H/Si(110) (initially one H atop each surface Si) with 9.6 × 10¹⁴ cm⁻² of the H replaced by F, recoil ejection of SiF from the surface, recoil group: whole SiF, direction: outward normal, Si-Si bonds to surface: 3, depth of group's Si below highest atom: 1.34 Å, cell: 1.25 nm², temperature: 0 K by r²SCAN molecular dynamics (remark: this method missed its lab check on differences between elements' cohesive energies; the threshold for a recoil of one of its atoms alone could be quite different) => threshold recoil energy 8.48 eV, ratio of the threshold recoil energy to the frozen-atom removal energy 1.34
reaction Ir(CH2CHCHCH2)(Cp)* → Ir(CH2CHCCH2)(Cp)* + H* on Ir(211) precovered with 7.7 CO per nm², A = 1.82 nm² by rev-vdW-DF2 (remark: this method missed its lab check on clean surfaces' barriers; the clean surface was searched harder than the layer; it binds differently on the clean surface) => energy of the transition state less that on the clean surface, both relative to the gas 2.21 eV
B1 MgO, v_{Mg}, M_tot = 4 μ_B at q = +2, M_tot = 3 μ_B at q = +1 by HISS (remark: the spin is unsure; such values missed their lab check) => vertical emission energy if radiative (electron capture at charge +2) 5.95 eV, vertical photoionization energy (hole release from charge +2) 1.86 eV
α-cristobalite SiO2(101) with 4.9 single silanols per nm², reaction Hf-O-H* + SiH(NMe2)3 → Hf-O-SiH(NMe2)2* + HNMe2 (next cycle's ligand exchange; following O-H* + HfCl4 → O-HfCl3* + HCl and then O-HfCl3* + H2O → O-HfCl2(OH)* + HCl and then O-HfCl2(OH)* + H2O → O-HfCl(OH)2* + HCl and then O-HfCl(OH)2* + H2O → O-Hf(OH)3* + HCl; the grafted Hf is bonded to one O and one OH of the surface), 1.63 nm² cell by RPBE//r²SCAN+rVV10 (remark: r2SCAN+rVV10 missed its lab check on barriers) => activation barrier (largest rise from a minimum to a saddle) 0.66 eV, reverse barrier (largest rise from a minimum to a saddle) 1.19 eV
CH3OH* dissociation to CH2OH* and H* on the PhEt-covered Mo(321) surface (1.2 PhEt/nm²), 1.67 nm² cell, PhEt: ethylbenzene by RPBE//rev-vdW-DF2 (remark: the clean surface's cell may differ in width) => energy of the transition state less that on the clean surface, both relative to the gas 0.25 eV
amorphous In-Ga-Zn oxide (In:Ga:Zn = 4:1:1), O atom (bonded to 3 In and 1 Zn; 2.68 Å from the defect) at an O vacancy holding one H (charge -1; as H on metal; the missing O was bonded to 3 In; nearest metals In at 2.0 Å, In at 2.1 Å, In at 2.3 Å, In at 3.1 Å and In at 3.3 Å) by HSE06 on r²SCAN geometries (remark: such values missed their lab check; a learned potential made the glass; metals trap two of the electrons, and in HSE06 such forms are almost never as stable as charge +1; includes a lasting rearrangement of the glass) => quadrupole coupling C_Q of ¹⁷O -2.09 MHz
oxidative addition reaction IrH(PF3)3 + SiH2Cl2 → IrH2(SiHCl2)(PF3)3 in the gas phase by ωB97X-D3(BJ) => Hirshfeld charge on the Ir in the first reactant -0.23 e, Si-H distance (reacting bond in the second reactant) 1.47 Å, Si-H Mayer bond order (reacting bond in the second reactant) 0.94, Hirshfeld charge on the Si in the second reactant 0.35 e
WN [Pm-3m, no. 221], He at a vacancy trap on the W sublattice, He at a site neighboring 4 N by r2SCAN meta-GGA (remark: rough, from a coarse k-mesh) => relaxation volume -0.1 Å³